First-principles data

Cu1 F6 Ge1 [R-3, rhombohedral]
functional: r²SCAN
remark: doubtful: the average over energy may be far from the value at the Fermi level itself, and can even change the other way
average DOS within approximately ±0.4 eV of the Fermi level: 0.334 states/eV per atom

Au2 Sn2 Te3 [P2₁/c, monoclinic], in the Ag₂Sn₂Te₃ lattice
functional: HSE06
computed E_gap: 0.0 eV

In1 Mg1 Pd6 [P4/mmm, tetragonal]
functional: HSE06
atomic volume: 16 Å³ per atom

Nb10 Sn7 [P-31m, trigonal]
functional: r2SCAN+SOC
ΔHf: -0.1 eV atom⁻¹

Ca2 O6 Ti1 Zr1 [P4/mmm, tetragonal]
functional: DD-r2SCANH
lowest photon energy hν with α ≥ 10 μm⁻¹: 5.187 eV
power reflection coefficient at 589 nm: 12.04 %
index of refraction n for 589 nm light: 2.063
Im(ñ) at 589 nm: 0.000
index of refraction n for 193 nm light: 2.296
Im(ñ) at 193 nm: 1.221

Hf1 S6 Sn2, nanosheet
functional: LDA
computed minimum direct band gap: 1.369 eV

CsKLaBiSe4 [P2/m]
functional: HSE06
remark: doubtful
CBM effective mass: 0.31 m0

Cl6 Mn2 Pb1 [P-31m, trigonal], -2% [0001] uniaxial strain
functional: r²SCAN
remark: doubtful
directionally averaged hole effective mass (harmonic mean): 1.371 m0

Al1 F6 K2 [P-3m1, trigonal], pressure: 5 GPa
functional: PBEsol
average DOS within approximately ±0.2 eV of the Fermi level: 1.356 states/eV per atom

MoNb5Co4Ni2 [Imm2]
functional: TM
net magnetization: 0.3 μB/atom

La2Ni2Ag [Cmmm]
functional: r2SCAN-L
remark: doubtful: it includes the strain energy of another functional's geometry
ΔHf: -0.3 eV atom⁻¹

V3Mo2Cr4 [P-3m1]
functional: r²SCAN
atomic volume: 13 Å³ per atom

InAl3P2As2 [Cmm2]
functional: r²SCAN
ΔHf: -0.6 eV atom⁻¹

Ag2ZnSnSeTe3 [Cm]
functional: PBEsol+D3(BJ)
atomic volume: 29 Å³ per atom

C₁₈H₁₈Br₂N₂O₂ [P-1, triclinic]
functional: r2SCAN+D3(BJ)
remark: without LO-TO splitting
highest phonon wavenumber at q = 0 (without LO–TO splitting): 3437 cm-1

Al5 As2 N2 Sb1 [Cm, monoclinic]
functional: PBEsol
atomic volume: 17 Å³ per atom